reaction Ir(C2H4)2(Cp)* → Ir(C2H4)2* + (Cp)* on Ir(111)
functional: harmonic transition-state theory on r2SCAN+rVV10//rev-vdW-DF2
remark: the same calculation in rev-vdW-DF2 missed its lab check on barriers; the path may rise further; only an estimate, as no saddle converged
log10 kf(200 °C) in s⁻¹: 7.7
log10 kf(300 °C) in s⁻¹: 8.8
log10 kf(400 °C) in s⁻¹: 9.5
log₁₀(k_−1/s⁻¹), reverse step, per site with θ = 1 for each reacting adsorbate, T = 300 °C: -18.5
common logarithm of the reaction probability per molecule striking the surface from the gas at 300 °C: 0.0

MoSi₂(110) surface step SiHF₃(a) → SiF₃(a) + H(a) (tetragonal phase, Mo/Si-terminated)
functional: harmonic transition-state theory on optB88-vdW//rev-vdW-DF2
remark: the same calculation in rev-vdW-DF2 missed its lab check on barriers; it probably has a faster way to split; DFT didn't follow the whole path; an earlier saddle may be higher
log10 kf(200 °C) in s⁻¹: 3.3
log10 kf(300 °C) in s⁻¹: 4.9
log10 kf(400 °C) in s⁻¹: 6.1
log₁₀(k_−1/s⁻¹), reverse step, per site with θ = 1 for each reacting adsorbate, T = 300 °C: 2.5
common logarithm of the reaction probability per molecule striking the surface from the gas at 300 °C: -2.0

SiH₂CH₃* dissociation to SiHCH₃* + H* at the (110) surface of molybdenum
functional: harmonic transition-state theory on r2SCAN+rVV10//rev-vdW-DF2
remark: the same calculation in rev-vdW-DF2 missed its lab check on barriers
log10 kf(200 °C) in s⁻¹: 13.0
log10 kf(300 °C) in s⁻¹: 13.1
log10 kf(400 °C) in s⁻¹: 13.1
log₁₀(k_−1/s⁻¹), reverse step, per site with θ = 1 for each reacting adsorbate, T = 300 °C: 9.0

reaction Ru(EtCp)(dmpd)* → Ru(cyclo[C(CHCH3)CHCHCHCH])(dmpd)* + H* on Ru(0001) precovered with 3.8 NH per nm², 1.59 nm² cell, dmpd: 2,4-dimethylpentadienyl
functional: harmonic transition-state theory on rev-vdW-DF2
remark: this method missed its lab check on clean surfaces' barriers; may be too fast, as any rise to the separated fragments isn't counted
log10 kf(200 °C) in s⁻¹: 8.1
log10 kf(300 °C) in s⁻¹: 9.0
log10 kf(400 °C) in s⁻¹: 9.6

elementary step BC* → C* + B* over the aluminum-terminated (110) facet of Al₃Ta
functional: harmonic transition-state theory on optB88-vdW//rev-vdW-DF2
remark: the same calculation in rev-vdW-DF2 missed its lab check on barriers
log10 kf(200 °C) in s⁻¹: -9.5
log10 kf(300 °C) in s⁻¹: -5.6
log10 kf(400 °C) in s⁻¹: -2.9
log₁₀(k_−1/s⁻¹), reverse step, per site with θ = 1 for each reacting adsorbate, T = 300 °C: 8.8

CHC* + O* → C2* + OH* step on the (111) surface of Pt
functional: harmonic transition-state theory on RPBE//rev-vdW-DF2
log10 k_fwd (s⁻¹ per site, unit coverages) at 200 °C: -1.1
log10 k_fwd (s⁻¹ per site, unit coverages) at 300 °C: 1.4
log10 k_fwd (s⁻¹ per site, unit coverages) at 400 °C: 3.2
log₁₀(k_−1/s⁻¹), reverse step, per site with θ = 1 for each reacting adsorbate, T = 300 °C: 8.3

reaction Mo(CH3NCH2)(N(CH3)2)* → Mo(N(CH3)2)* + CH3NCH2* on Mo/N-terminated β-Mo2N(001)
functional: harmonic transition-state theory on r2SCAN+rVV10//rev-vdW-DF2
remark: the same calculation in rev-vdW-DF2 missed its lab check on barriers; the saddle has no imaginary mode on a rigid slab
log10 kf(200 °C) in s⁻¹: -0.4
log10 kf(300 °C) in s⁻¹: 2.0
log10 kf(400 °C) in s⁻¹: 3.7
log₁₀(k_−1/s⁻¹), reverse step, per site with θ = 1 for each reacting adsorbate, T = 300 °C: 7.4

cyclo[C(CH₃)(O)CHCHCHCH]_ad → CH₃C(O)CHCHCHCH_ad on the (211) surface of Rh
functional: harmonic transition-state theory on optB88-vdW//rev-vdW-DF2
remark: the same calculation in rev-vdW-DF2 missed its lab check on barriers
log10 kf(200 °C) in s⁻¹: 4.7
log10 kf(300 °C) in s⁻¹: 6.2
log10 kf(400 °C) in s⁻¹: 7.3
base-10 logarithm of the reverse reaction rate constant in s⁻¹ at 300 °C: 2.1

the reaction AlH(CH3)2* + IrCl(CO)3* → AlH(CH3)2Cl* + Ir(CO)3* on Al/Ir-terminated IrAl(110)
functional: harmonic transition-state theory on r2SCAN+rVV10//rev-vdW-DF2
remark: the same calculation in rev-vdW-DF2 missed its lab check on barriers; a bond is so stretched that an adsorbate may be little more than its pieces; the barrier may be far too high, as the path may not begin at the reactant's lowest pose; only an estimate, as no saddle converged
log10 k_fwd (s⁻¹ per site, unit coverages) at 200 °C: 5.0
log10 k_fwd (s⁻¹ per site, unit coverages) at 300 °C: 6.2
log10 k_fwd (s⁻¹ per site, unit coverages) at 400 °C: 7.1
log₁₀(k_−1/s⁻¹), reverse step, per site with θ = 1 for each reacting adsorbate, T = 300 °C: -0.1

reaction Ti(cyclo[CCHCHCHCHCH])* → Ti* + cyclo[CCHCHCHCHCH]* on Si-terminated TiSi(210) (axes b < c < a)
functional: harmonic transition-state theory on optB88-vdW//rev-vdW-DF2
remark: the same calculation in rev-vdW-DF2 missed its lab check on barriers
log10 kf(200 °C) in s⁻¹: -7.7
log10 kf(300 °C) in s⁻¹: -4.0
log10 kf(400 °C) in s⁻¹: -1.3
log₁₀(k_−1/s⁻¹), reverse step, per site with θ = 1 for each reacting adsorbate, T = 300 °C: 10.9

elementary step CH₃NC(CH₃)NC* + * → CH₃CNCH₃* + CN* on Cu(111)
functional: harmonic transition-state theory on optB88-vdW//rev-vdW-DF2
remark: the same calculation in rev-vdW-DF2 missed its lab check on barriers
log10 kf(200 °C) in s⁻¹: -0.5
log10 kf(300 °C) in s⁻¹: 1.9
log10 kf(400 °C) in s⁻¹: 3.6
log₁₀(k_−1/s⁻¹), reverse step, per site with θ = 1 for each reacting adsorbate, T = 300 °C: 1.4

Al(CH₃)₂* + RuCl₂(CO)₃* -> Al(CH₃)₂Cl* + RuCl(CO)₃* on Al-terminated RuAl (100)
functional: harmonic transition-state theory on optB88-vdW//rev-vdW-DF2
remark: the same calculation in rev-vdW-DF2 missed its lab check on barriers; close to its periodic image, so may depend on the cell's size; no saddle, as the path falls straight to the products
log10 k_fwd (s⁻¹ per site, unit coverages) at 200 °C: 13.0
log10 k_fwd (s⁻¹ per site, unit coverages) at 300 °C: 13.1
log10 k_fwd (s⁻¹ per site, unit coverages) at 400 °C: 13.1
log₁₀(k_−1/s⁻¹), reverse step, per site with θ = 1 for each reacting adsorbate, T = 300 °C: 4.2

the reaction Al(C2H5)3F* + TiF3* → Al(C2H5)2F* + Ti(C2H5)F3* on Al-terminated γ-TiAl(110)
functional: harmonic transition-state theory on rev-vdW-DF2
remark: this method missed its lab check on barriers; a lower minimum lies just before the saddle
log10 k_fwd (s⁻¹ per site, unit coverages) at 200 °C: 5.2
log10 k_fwd (s⁻¹ per site, unit coverages) at 300 °C: 6.5
log10 k_fwd (s⁻¹ per site, unit coverages) at 400 °C: 7.5

CN* → C* + N* on Ni(111)
functional: harmonic transition-state theory on rev-vdW-DF2
remark: this method missed its lab check on barriers
log10 kf(200 °C) in s⁻¹: -6.9
log10 kf(300 °C) in s⁻¹: -3.5
log10 kf(400 °C) in s⁻¹: -1.1
log₁₀(k_−1/s⁻¹), reverse step, per site with θ = 1 for each reacting adsorbate, T = 300 °C: 1.0

the reaction CH2CC* → CH2* + C2* on Si-terminated C49-TiSi2(021) (axes a < c < b)
functional: harmonic transition-state theory on RPBE//rev-vdW-DF2
log10 kf(200 °C) in s⁻¹: -0.9
log10 kf(300 °C) in s⁻¹: 1.4
log10 kf(400 °C) in s⁻¹: 3.1
log₁₀(k_−1/s⁻¹), reverse step, per site with θ = 1 for each reacting adsorbate, T = 300 °C: 3.6

the reaction Ti(HF)(NH)F* → Ti(NH)F* + HF* on N/Ti-terminated TiN(100)
functional: harmonic transition-state theory on optB88-vdW//rev-vdW-DF2
remark: the same calculation in rev-vdW-DF2 missed its lab check on barriers; freeing the products takes more than this barrier; a reactant or product has no intact minimum
log10 kf(200 °C) in s⁻¹: 10.8
log10 kf(300 °C) in s⁻¹: 11.2
log10 kf(400 °C) in s⁻¹: 11.4